Computed values

compound, space group, method, result
W₂Ta₃ (105) surface, I4/mmm, r2SCAN+rVV10, workfunction 5.0 eV
perovskite samarium scandate, -, r²SCAN, "lattice thermal conductivity κa at 300 K from r2SCAN BTE calculations 4.54 W m-1 K-1; lattice thermal conductivity along the b axis at 300 K (BTE, r2SCAN) 4.12 W m-1 K-1; r2SCAN BTE lattice thermal conductivity along c at 300 K 4.93 W m-1 K-1; phonon MFP at 50% of cumulative κL at 300 K from the Boltzmann transport equation with r2SCAN 60.2 nm; isotopically pure average lattice thermal conductivity at 300 K (r2SCAN, BTE) 4.58 W m-1 K-1; r2SCAN BTE 4ph share of heat-carrying phonon scattering at T = 300 K 12.3 %"